Computed values

CdCsNpTe₃ in Cmcm, orthorhombic was studied in r2SCAN+rVV10, where its 5p-projected electron count per Cs site in the occupied bands equals 6.0, its normalized first moment of the occupied Cs 5p projected density of states about the VBM equals -9.12 eV, its 4d-projected electron count per Cd site in the occupied bands equals 10, its normalized first moment of the occupied Cd 4d projected density of states about the VBM equals -9.19 eV, its 6d-projected electron count per Np site in the occupied bands equals 2.0 and its 5f-projected electron count per Np site in the occupied bands equals 4.2.

Within r2SCAN meta-GGA, Ba₃Rh₂Sn₄ in C2/m, monoclinic is found to have a 5p-projected electron count per Ba site in the occupied bands of 6.0, a band center ε_5p − EF of occupied Ba states of -13.93 eV, a 4d-projected electron count per Rh site in the occupied bands of 8.6, a band center ε_4d − EF of occupied Rh states of -2.26 eV, a 5s-projected electron count per Sn site in the occupied bands of 1.6 and a band center ε_5s − EF of occupied Sn states of -7.30 eV.

Within r2SCAN meta-GGA, Zr4Ir7Si6 in Im-3m is found to have a 4d-projected electron count per Zr site in the occupied bands of 3.0, a band center ε_4d − EF of occupied Zr states of -3.94 eV, a 5d-projected electron count per Ir site in the occupied bands of 8.0, a band center ε_5d − EF of occupied Ir states of -4.24 eV, a 3p-projected electron count per Si site in the occupied bands of 2.9 and a band center ε_3p − EF of occupied Si states of -4.95 eV.

C16H12ClFO3S in P-1 was studied in r2SCAN+rVV10, where its 3p-projected electron count per S site in the occupied bands equals 1.6, its normalized first moment of the occupied S 3p projected density of states about the VBM equals -7.34 eV, its 3p-projected electron count per Cl site in the occupied bands equals 5.1, its normalized first moment of the occupied Cl 3p projected density of states about the VBM equals -3.06 eV, its 2p-projected electron count per F site in the occupied bands equals 5.2 and its normalized first moment of the occupied F 2p projected density of states about the VBM equals -6.06 eV.

Within r2SCAN meta-GGA, Ca₂In₂Zn in C2/m, monoclinic is found to have a 3d-projected electron count per Zn site in the occupied bands of 10, a band center ε_3d − EF of occupied Zn states of -7.32 eV, a 5s-projected electron count per In site in the occupied bands of 1.5, a band center ε_5s − EF of occupied In states of -5.40 eV, a 5p-projected electron count per In site in the occupied bands of 3.1 and a band center ε_5p − EF of occupied In states of -1.71 eV.

Within r2SCAN meta-GGA, Li4PbSnO6 in C2 is found to have a 5p-projected electron count per Sn site in the occupied bands of 0.9, a normalized first moment of the occupied Sn 5p projected density of states about the VBM of -3.20 eV, a 2p-projected electron count per O site in the occupied bands of 5.1 and a normalized first moment of the occupied O 2p projected density of states about the VBM of -1.59 eV.

F₄OTeTl₂ in Cmcm, orthorhombic was studied in r2SCAN+rVV10, where its 5p-projected electron count per Te site in the occupied bands equals 1.7, its normalized first moment of the occupied Te 5p projected density of states about the VBM equals -4.34 eV, its 2p-projected electron count per O site in the occupied bands equals 4.9, its normalized first moment of the occupied O 2p projected density of states about the VBM equals -1.49 eV, its 2p-projected electron count per F site in the occupied bands equals 5.6 and its normalized first moment of the occupied F 2p projected density of states about the VBM equals -3.60 eV.

Within r2SCAN meta-GGA, AtBiNa₂O₆ in P2₁/c, monoclinic is found to have a 6s-projected electron count per Bi site in the occupied bands of 1.0, a normalized first moment of the occupied Bi 6s projected density of states about the VBM of -9.26 eV, a 6p-projected electron count per Bi site in the occupied bands of 1.1, a normalized first moment of the occupied Bi 6p projected density of states about the VBM of -4.60 eV, a 6p-projected electron count per At site in the occupied bands of 1.9 and a normalized first moment of the occupied At 6p projected density of states about the VBM of -5.74 eV.

Within r2SCAN meta-GGA, CaEu₂O₆Sb in P2₁/c, monoclinic is found to have a 5d-projected electron count per Eu site in the occupied bands of 1.0, a band center ε_5d − EF of occupied Eu states of -4.27 eV, a 4f-projected electron count per Eu site in the occupied bands of 6.4, a band center ε_4f − EF of occupied Eu states of -0.70 eV, a 5s-projected electron count per Sb site in the occupied bands of 0.6 and a band center ε_5s − EF of occupied Sb states of -9.32 eV.

Within r2SCAN+rVV10, NdCl₃·6H₂O in P2/c, monoclinic is found to have a 5d-projected electron count per Nd site in the occupied bands of 1.1, a normalized first moment of the occupied Nd 5d projected density of states about the VBM of -2.69 eV, a 2p-projected electron count per O site in the occupied bands of 5.0, a normalized first moment of the occupied O 2p projected density of states about the VBM of -3.47 eV, a 1s-projected electron count per H site in the occupied bands of 0.4 and a normalized first moment of the occupied H 1s projected density of states about the VBM of -6.16 eV.

Within r2SCAN meta-GGA, CdDy₂Ge₂ in P4/mbm, tetragonal is found to have a 5d-projected electron count per Dy site in the occupied bands of 2.3, a band center ε_5d − EF of occupied Dy states of -2.39 eV, a 4d-projected electron count per Cd site in the occupied bands of 9.9, a band center ε_4d − EF of occupied Cd states of -9.21 eV, a 4s-projected electron count per Ge site in the occupied bands of 1.4 and a band center ε_4s − EF of occupied Ge states of -8.96 eV.

Within r2SCAN meta-GGA, RbK2AmV2O8 in P-3m1 is found to have a 5f-projected electron count per Am site in the occupied bands of 6.2, a normalized first moment of the occupied Am 5f projected density of states about the VBM of -0.71 eV, a 3d-projected electron count per V site in the occupied bands of 3.0, a normalized first moment of the occupied V 3d projected density of states about the VBM of -4.91 eV, a 2p-projected electron count per O site in the occupied bands of 4.8 and a normalized first moment of the occupied O 2p projected density of states about the VBM of -3.88 eV.

Within r2SCAN meta-GGA, Ag₃NaO₂ in Ibam, orthorhombic is found to have a 4d-projected electron count per Ag site in the occupied bands of 9.7, a normalized first moment of the occupied Ag 4d projected density of states about the VBM of -3.53 eV, a 2p-projected electron count per O site in the occupied bands of 5.1 and a normalized first moment of the occupied O 2p projected density of states about the VBM of -3.39 eV.

Fe₂GaSc₆ in Immm, orthorhombic was studied in r2SCAN meta-GGA, where its 3d-projected electron count per Sc site in the occupied bands equals 1.8, its band center ε_3d − EF of occupied Sc states equals -1.35 eV, its 3d-projected electron count per Fe site in the occupied bands equals 6.9, its band center ε_3d − EF of occupied Fe states equals -2.31 eV, its 4s-projected electron count per Ga site in the occupied bands equals 1.3 and its band center ε_4s − EF of occupied Ga states equals -6.34 eV.

Within r2SCAN meta-GGA, AlCaIn in P6̄m2, hexagonal is found to have a 5s-projected electron count per In site in the occupied bands of 1.2, a band center ε_5s − EF of occupied In states of -6.29 eV, a 5p-projected electron count per In site in the occupied bands of 2.6, a band center ε_5p − EF of occupied In states of -2.65 eV, a 3p-projected electron count per Al site in the occupied bands of 2.5 and a band center ε_3p − EF of occupied Al states of -2.60 eV.

Within r2SCAN+U, BFeNa₃O₇P in P2₁/m, monoclinic is found to have a 3d-projected electron count per Fe site in the occupied bands of 5.6, a normalized first moment of the occupied Fe 3d projected density of states about the VBM of -6.14 eV, a 2p-projected electron count per B site in the occupied bands of 1.1, a normalized first moment of the occupied B 2p projected density of states about the VBM of -3.93 eV, a 3p-projected electron count per P site in the occupied bands of 1.1 and a normalized first moment of the occupied P 3p projected density of states about the VBM of -5.95 eV.

Al₄FeGe₂Y₂ in I4/mmm, tetragonal was studied in r2SCAN meta-GGA, where its 4s-projected electron count per Ge site in the occupied bands equals 1.3, its band center ε_4s − EF of occupied Ge states equals -8.69 eV, its 4p-projected electron count per Ge site in the occupied bands equals 3.0 and its band center ε_4p − EF of occupied Ge states equals -2.79 eV.

Within r2SCAN+U, Sr3Sn2VO9 in C2/m is found to have a 5s-projected electron count per Sn site in the occupied bands of 0.6, a normalized first moment of the occupied Sn 5s projected density of states about the VBM of -7.93 eV, a 5p-projected electron count per Sn site in the occupied bands of 0.9, a normalized first moment of the occupied Sn 5p projected density of states about the VBM of -5.19 eV, a 3d-projected electron count per V site in the occupied bands of 2.9 and a normalized first moment of the occupied V 3d projected density of states about the VBM of -3.57 eV.

Within r2SCAN meta-GGA, Ge₃PdSc₂ in Cm, monoclinic is found to have a 4p-projected electron count per Ge site in the occupied bands of 2.9 and a band center ε_4p − EF of occupied Ge states of -3.42 eV.

C13H13BrN2O2 in P21 was studied in r2SCAN+rVV10, where its 2p-projected electron count per C site in the occupied bands equals 2.7, its normalized first moment of the occupied C 2p projected density of states about the VBM equals -5.37 eV, its 1s-projected electron count per H site in the occupied bands equals 0.7, its normalized first moment of the occupied H 1s projected density of states about the VBM equals -5.90 eV, its 2p-projected electron count per O site in the occupied bands equals 4.4 and its normalized first moment of the occupied O 2p projected density of states about the VBM equals -4.47 eV.

Within r2SCAN+rVV10, NbTe₄W in Cm, monoclinic is found to have a 5p-projected electron count per Te site in the occupied bands of 4.1 and a band center ε_5p − EF of occupied Te states of -3.03 eV.

Al₄PtRu₃ in R3̄m, rhombohedral was studied in r2SCAN meta-GGA, where its 4d-projected electron count per Ru site in the occupied bands equals 7.7, its band center ε_4d − EF of occupied Ru states equals -2.14 eV, its 5d-projected electron count per Pt site in the occupied bands equals 9.0, its band center ε_5d − EF of occupied Pt states equals -4.24 eV, its 3p-projected electron count per Al site in the occupied bands equals 2.0 and its band center ε_3p − EF of occupied Al states equals -4.06 eV.

Within r2SCAN meta-GGA, Al₂C₂Hf₃Nb in P3m1, trigonal is found to have a 5d-projected electron count per Hf site in the occupied bands of 2.9, a band center ε_5d − EF of occupied Hf states of -2.71 eV, a 4d-projected electron count per Nb site in the occupied bands of 4.1, a band center ε_4d − EF of occupied Nb states of -2.73 eV, a 3p-projected electron count per Al site in the occupied bands of 2.2 and a band center ε_3p − EF of occupied Al states of -2.41 eV.

Within r2SCAN+rVV10, CuLaS₂SrTe in Cmcm, orthorhombic is found to have a 5d-projected electron count per La site in the occupied bands of 1.9, a 4f-projected electron count per La site in the occupied bands of 0.2, a normalized first moment of the occupied La 4f projected density of states about the VBM of -1.70 eV, a 3d-projected electron count per Cu site in the occupied bands of 9.8, a normalized first moment of the occupied Cu 3d projected density of states about the VBM of -2.07 eV and a 5s-projected electron count per Te site in the occupied bands of 1.7.

GeP2 in Pbam was studied in r2SCAN+rVV10, where its 4s-projected electron count per Ge site in the occupied bands equals 1.3, its normalized first moment of the occupied Ge 4s projected density of states about the VBM equals -9.46 eV, its 4p-projected electron count per Ge site in the occupied bands equals 2.5, its 3p-projected electron count per P site in the occupied bands equals 3.4 and its normalized first moment of the occupied P 3p projected density of states about the VBM equals -3.41 eV.

IrSc₂Sn in P4/mmm, tetragonal was studied in r2SCAN meta-GGA, where its 3d-projected electron count per Sc site in the occupied bands equals 1.9, its band center ε_3d − EF of occupied Sc states equals -2.60 eV, its 5d-projected electron count per Ir site in the occupied bands equals 8.1, its band center ε_5d − EF of occupied Ir states equals -3.31 eV, its 5s-projected electron count per Sn site in the occupied bands equals 1.4 and its band center ε_5s − EF of occupied Sn states equals -7.74 eV.

CeMgS3 in P21/m was studied in r2SCAN meta-GGA, where its 5d-projected electron count per Ce site in the occupied bands equals 2.1, its 4f-projected electron count per Ce site in the occupied bands equals 1.0, its normalized first moment of the occupied Ce 4f projected density of states about the VBM equals -1.64 eV, its 3p-projected electron count per S site in the occupied bands equals 4.8 and its normalized first moment of the occupied S 3p projected density of states about the VBM equals -2.62 eV.

Cl₃Gd₅O₁₀Te₂ in C2/m, monoclinic was studied in r2SCAN meta-GGA, where its 5p-projected electron count per Te site in the occupied bands equals 1.9, its normalized first moment of the occupied Te 5p projected density of states about the VBM equals -4.32 eV, its 3p-projected electron count per Cl site in the occupied bands equals 5.5, its normalized first moment of the occupied Cl 3p projected density of states about the VBM equals -1.62 eV, its 2p-projected electron count per O site in the occupied bands equals 4.9 and its normalized first moment of the occupied O 2p projected density of states about the VBM equals -2.17 eV.

CeLi₂MoO₄ in I4̄m2, tetragonal was studied in r2SCAN+U, where its 5d-projected electron count per Ce site in the occupied bands equals 1.3, its normalized first moment of the occupied Ce 5d projected density of states about the VBM equals -6.11 eV, its 4f-projected electron count per Ce site in the occupied bands equals 1.3, its normalized first moment of the occupied Ce 4f projected density of states about the VBM equals -0.63 eV, its 4d-projected electron count per Mo site in the occupied bands equals 4.1 and its normalized first moment of the occupied Mo 4d projected density of states about the VBM equals -4.91 eV.

Within r2SCAN meta-GGA, Al₇Au₄La₃ in C2/m, monoclinic is found to have a 3p-projected electron count per Al site in the occupied bands of 2.2 and a band center ε_3p − EF of occupied Al states of -3.07 eV.

FeNi₂Rh₅ in I4/mmm, tetragonal was studied in r2SCAN meta-GGA, where its 3d-projected electron count per Fe site in the occupied bands equals 6.4, its band center ε_3d − EF of occupied Fe states equals -3.50 eV, its 3d-projected electron count per Ni site in the occupied bands equals 8.7, its band center ε_3d − EF of occupied Ni states equals -2.17 eV, its 4d-projected electron count per Rh site in the occupied bands equals 8.3 and its band center ε_4d − EF of occupied Rh states equals -2.90 eV.

CaIn₅Pd₂ in Immm, orthorhombic was studied in r2SCAN meta-GGA, where its 4d-projected electron count per Pd site in the occupied bands equals 9.4, its band center ε_4d − EF of occupied Pd states equals -3.36 eV, its 5s-projected electron count per In site in the occupied bands equals 1.1, its band center ε_5s − EF of occupied In states equals -5.69 eV, its 5p-projected electron count per In site in the occupied bands equals 2.1 and its band center ε_5p − EF of occupied In states equals -3.24 eV.